Simulation summary

- (3-aminopropyl)triethoxysilane adsorbed on TiN(111), with a full layer of O in the places of the next N, coverage 0.68 per nm², intact: vdW-DF2 (remark: an idealized termination; a bond of the surface opens) minimum N-Ti distance between adsorbate N and surface Ti 2.15 Å